DFT results

orthorhombic MgScInZn (Pmmm); r²SCAN; formation energy from the elements: -0.34 eV per atom
rhombohedral ScIn3GaN5 (R3m); PET-MAD-S 1.6+D3(BJ) (machine-learned potential) (remark: without LO-TO splitting); ω_max(Γ): 684 cm-1